Rb5OsO6 (space group C2/m) by HSE06 → calculated band gap 1.32 eV